Simulation summary

At the r²SCAN level, an O atom (neighbours Ga at 2.04 Å (which has 5 O), Zn at 2.10 Å (5 O), In at 2.25 Å (5 O), In at 2.29 Å (5 O); 3.76 Å from the defect) at an O vacancy holding one H (charge -1; as H on metal; the missing O was bonded to 2 In and 2 Zn; nearest metals Zn at 1.9 Å, In at 2.0 Å, In at 2.5 Å, Zn at 2.8 Å and In at 3.5 Å) in amorphous phase of InGaZnO₄ (270 K/ps quench) (remark: such values missed their lab check; a learned potential made the glass; metals trap two of the electrons, and in HSE06 such forms are almost never as stable as charge +1; includes a lasting rearrangement of the glass) shows a ¹⁷O quadrupole coupling C_Q (eQV_zz/h) of -2.42 MHz and an electric-field-gradient (EFG) asymmetry η of 0.26.